Within MS-PBEl, WNi$_2$ (No. 63) (-1% biaxial strain in the (001) plane) is found to have a calculated E$_g$ of 0.00 eV.

Within HSEsol, Ru$_2$AgNiAl$_4$ (No. 99) is found to have a calculated E$_g$ of 0.00 eV.

NbTe$_2$ (No. 187) (-3% uniaxial strain along [1-100], other dimensions held) was studied in HSE06+D3(BJ), where its calculated E$_g$ equals 0.00 eV. In the lab, unstrained NbTe2 (C2/m) shows a band gap of 0 eV (a metal, no gap).

Within HSE06+D3, Sb$_2$Sc$_2$Se$_3$Te$_3$ (No. 160) (-1.5% biaxial strain in the (0001) plane) is found to have a calculated E$_g$ of 0.76 eV.